Computed values

At the HSE06+D3 level, Ga2SbAs (space group I-42d) shows a magnetic moment per atom of 0.00 μB/atom.